## ordered In0.25Al0.75P0.25Sb0.75 in R3m, No. 160, -3% strain along the [11-20] axis, no transverse cell relaxation
DFT (r2SCAN) results
calculated band gap: 0.64 eV

## Ta2HfN in P4/nmm, No. 129
HSE12s results
calculated band gap: 0.00 eV

## chalcopyrite ZnSnP2 in I-42d, -3% uniaxial strain along [110]
HISS+SOC results
calculated band gap: 1.93 eV
experiment: unstrained ZnSnP2 (chalcopyrite, I-42d): band gap 1.45 eV

## ZnAgHfMg in F-43m, No. 216
BEEF-vdW results
calculated band gap: 0.00 eV

## PbGaIO6 in P312, No. 149, +0.5% biaxial strain parallel to (0001)
DFT-PBEsol results
calculated band gap: 1.55 eV

## Rh4PtAl5 in P4/mmm
DFT-PBEsol results
calculated band gap: 0.00 eV

## trigonal BaSi2 in P-3m1, -1.5% biaxial strain in the (11-20) plane
DFT-PBEsol results
calculated band gap: 0.00 eV
experiment: unstrained BaSi2 (orthorhombic, BaSi2 type, Pnma): band gap 1.3 eV (300 K, indirect; one of two listed values)

## Pt2VTa in P4/mmm, No. 123
r²SCAN+SOC results
calculated band gap: 0.00 eV